Calculations on the 121Sb nuclear gamma resonance (NGR) spectrum of Ba7In2SbN2 (space group Cmmm, #65) with r2SCAN+rVV10 yield a δIS (Sb, rel. to InSb) of 1.17 mm/s, an electric quadrupole interaction parameter eQV_zz for antimony of 0.27 mm/s, a Sb-site Vzz of -0.61 ×10²¹ V/m² and a Sb quadrupolar asymmetry parameter ηQ of 0.45.
With DFT (r2SCAN), we obtain for YCr6S8 (space group R-3) a nearest-neighbour bond length d(Cr–S) of 2.35 Å and a nearest-neighbour bond length d(Y–S) of 2.73 Å.
Calculations on YCu2Zn3 (space group P6/mmm) with DFT (r2SCAN) yield a ρλ along the worst axis of 12.1 ×10⁻¹⁶ Ω m².
With r2SCAN shifted to the HSE06 gap, we obtain for Sr3CaNb2O9 (space group P21/c, #14) a refractive index at 589 nm in a direction 9° from the a axis of 2.04, an index of refraction for b-polarized light (589 nm) of 2.08 and a refractive index at 589 nm approximately along c* of 2.08.
Calculations on triplite-type Co2(PO4)F with r2SCAN+U yield a B/G of 2.55, a P-wave velocity VP of 6.83 km s⁻¹, a shear sound velocity of 3.46 km s⁻¹, a Debye velocity of 3.88 km s⁻¹, a T_Debye of 518 K and a minimum lattice thermal conductivity of 1.5 W/mK.
Calculations on LaPtO3 (space group Pbcm, #57) with DFT (r2SCAN) yield an avg. Bader charge (La) of 2.20 e, an avg. Bader charge (Pt) of 1.12 e and an avg. Bader charge (O) of -1.11 e.
Calculations on VW3P8 (space group Cm, #8) with DFT (r2SCAN) yield a V 3d PDOS at EF (states/eV/V atom) of 0.88, a W 5d PDOS at EF (states/eV/W atom) of 0.40 and a P 3p PDOS at EF (states/eV/P atom) of 0.079.
With DFT (r2SCAN), we obtain for Y3GaN2 (space group P63/mmc, #194) an absolute value of the nuclear quadrupole coupling constant of nitrogen of 0.103 MHz and a highest ν_NQR(N) of 0.077 MHz.
With r2SCAN+U, we obtain for MgCo5(P2O7)4 (space group P-1, #2) an elastic modulus c11 of 62.8 GPa, an elastic modulus c12 of 33.8 GPa, an elastic modulus c13 of 32.1 GPa, an elastic modulus c22 of 96.3 GPa, an elastic modulus c23 of 33.2 GPa and an elastic modulus c33 of 101 GPa.
Calculations on NiRh4Ir5 (space group P4/mmm) with DFT (r2SCAN) yield an avg. Bader charge (Ni) of 0.30 e, an avg. Bader charge (Rh) of 0.12 e and an avg. Bader charge (Ir) of -0.15 e.
Calculations on RbU2O5F (space group P4/mmm, #123) with r2SCAN+U yield an energy above the ground-state hull of 38 meV atom⁻¹ and a mass density of 6.82 g cm⁻³.
With DFT (r2SCAN), we obtain for Y2PtZn (space group Fm-3m, #225) an optical reflectivity R at 450 nm of 29 %, an optical reflectivity R at 550 nm of 35 %, an optical reflectivity R at 633 nm of 51 % and an optical reflectivity R at 650 nm of 52 %.